crystal & symmetry & system & theory & unit-cell parameter a [Å] & unit cell dimension b [Å] & lattice parameter c [Å] & mean dopant–neighbour distance over the 6 closest atoms [Å] & atomic volume change ΔΩ/Ω$_{0}$ [%] \\
\hline
Sc6As3PS2 & P-1 & Se substituting for S, 1 in 6 & DFT (r2SCAN) & 3.804 & 7.605 & 8.505 & 2.749 & 0.781 \\